Computed values

Formula	Space group	System	Theory	Remark	Result
Ni2PO5	Fddd, no. 70	C atom occupying a P lattice site (C_P), 1 of 4 replaced	DFT-PBEsol	-	lattice constant a 7.321 Å; lattice constant b 7.434 Å; lattice constant c 11.57 Å; mean distance from the doped site to its 4 nearest neighbours 1.399 Å; change in volume per atom -3.574 %
ytterbium ruthenium silicide (YbRu2Si2)	I4/mmm, no. 139	(100) surface plane, 6.2 Å thin film	DFT-HSE06	-	work function 4.35 eV
iridium nickel antimonide (IrNi2Sb6)	P-31m, no. 162	-	optB88-vdW	-	density of states within about 0.4 eV of the Fermi level 0.343 states/eV per atom
ZrVNi	Amm2	neutral Ni vacancy (next to 2 Ni, 4 V and 6 Zr), 36-atom cell	DFT-HSE06	-	density of states within about 0.4 eV of the Fermi level 0.790 states/eV per atom
Ag7In3	P-1	neutral Ag vacancy (site 4 of 4), 30-atom cell	DFT (LDA)	-	density of states within about 0.4 eV of the Fermi level 0.306 states/eV per atom
cadmium lead oxide (CdPbO3)	R-3, no. 148	(10-11) surface plane, 9.3 Å thin film	LAK	-	ionization energy 6.69 eV
Na5AuBr3Cl	Cm, no. 8	-	DFT-r2SCAN	-	mean electron mass 0.64 m_e
indium gallium aluminum selenide (InGa4Al3Se8)	P3m1, no. 156	Si atom occupying an Al lattice site (Si_Al) (site 1 of 3), 1 of 12 replaced	rVV10	-	substitution energy 2.13 eV
silver zinc telluride (AgZnTe2)	I-42d, no. 122	(110) surface plane, 8.8 Å thin film	DFT-PBEsol	-	density of states within about 0.2 eV of the Fermi level 0.630 states/eV per atom
Sr2MnTeO6	I4/m, no. 87	(100) surface plane, 11.2 Å thin film	DFT-HSE06	not the ground state	ionization energy 6.19 eV
intermetallic In2Al	Fddd, no. 70	(010) surface plane, 9.7 Å thin film	N12	doubtful	density of states within about 0.2 eV of the Fermi level 0.411 states/eV per atom
Rh2PtIn	I4/mmm	Zn substituting for In, 1 in 8	DFT-HSE06	-	substitution energy 0.32 eV
intermetallic La3Al4	Immm, no. 71	-	DFT-HSE06	-	bulk modulus 52 GPa
manganese copper oxide (Mn3CuO4)	Fmmm, no. 69	-	DFT-r2SCAN	-	energy of formation -1.53 eV/atom
copper indium aluminum selenide (Cu2InAlSe4)	I-42m, no. 121	(100) surface plane, 8.5 Å thin film	DFT-PBEsol	-	surface energy 0.72 J/m2
zinc selenide	R3m, no. 160	Ag atom occupying a Zn lattice site (Ag_Zn) (site 1 of 3), 1 of 12 replaced	AM05	doubtful: it includes the strain energy of another functional's geometry	substitution energy 1.85 eV
vanadium molybdenum germanide (V2MoGe6)	C222, no. 21	-	HSE12s	-	density of states within about 0.2 eV of the Fermi level 0.276 states/eV per atom
Cs2Cd2OSe2	C2/m, no. 12	(010) surface plane, 4.3 Å thin film	HISS+SOC	doubtful: it includes the strain energy of another functional's geometry	surface energy 0.29 J/m2
GaAl3P2As2	Amm2	-	SCAN	-	hole mass (harmonic mean over directions) 0.286 m_e
intermetallic Mo2Zn	-	slab cut parallel to the (10-10) plane, parent-cubic {211} orientation, thickness of about 12 Å, with replacement of the outermost molybdenum by niobium	MGGAC	-	net moment 0.10 μB/atom
SiGe	P2_1/m, no. 11	(010) surface plane, H-terminated 3.9 Å slab	HISS	-	ionization energy 5.63 eV
intermetallic Ba4MgAg2	P6_3/mmc, no. 194	neutral Mg on the Ag site (Mg_Ag), 42 atoms per supercell, pure elements as reference	DFT-PBEsol	-	defect formation energy 0.48 eV
intermetallic CrPt2Al4	C2/m, no. 12	Ge atom occupying an Al lattice site (Ge_Al) (11-fold site), 1 of 24 replaced	HSE12	-	density of states within about 0.4 eV of the Fermi level 0.135 states/eV per atom; net spin moment of the cell 0.060 μB; largest spin moment on one atom 3.631 μB
In2Ga3AsSb4	Imm2, no. 44	(010) surface plane, 6.6 Å thin film	DFT-PBEsol	doubtful	work function 4.57 eV
Ca2In8Sn	Cmmm	Hf substituting for Ca, 1 in 6	optPBE-vdW	-	density of states within about 0.4 eV of the Fermi level 0.510 states/eV per atom
magnesium manganese indium sulfide (MgMnIn4S8)	R3m, no. 160	-	SCAN+rVV10	-	largest spin moment on one atom 4.364 μB
intermetallic MnPd4Cu4	I4/mmm, no. 139	(110) surface plane, 11.1 Å thin film	HISS	-	work function 4.79 eV
Hf6ZrCN6	R3m, no. 160	neutral vacancy on the Hf sublattice (V_Hf) (site 3 of 6), 42-site supercell	r²SCAN+SOC	-	density of states within about 0.4 eV of the Fermi level 0.231 states/eV per atom
TaWMo2N4	P-3m1	Mn substituting for Mo, 1 in 8	DFT-r2SCAN	-	lattice constant a 2.862 Å; lattice constant c 11.49 Å; mean distance from the doped site to its 6 nearest neighbours 2.202 Å; change in volume per atom -0.043 %
Ca4BiTe2I	I4/mmm	(100) surface, 15.8 Å film	DFT (LDA)	doubtful: it includes the strain energy of another functional's geometry	surface energy 0.44 J/m2
intermetallic HfZrAl	P6_3/mmc, no. 194	-	rev-vdW-DF2	-	density of states within about 0.4 eV of the Fermi level 0.905 states/eV per atom; shear modulus (Hill average) 56.55 GPa; Young's modulus (Hill average) 144.7 GPa; elastic constant C11 188.2 GPa; elastic constant C12 91.60 GPa; elastic constant C13 57.96 GPa
intermetallic ZrCu2In	Fm-3m, no. 225	-	SG4	doubtful: it includes the strain energy of another functional's geometry	energy of formation -0.27 eV/atom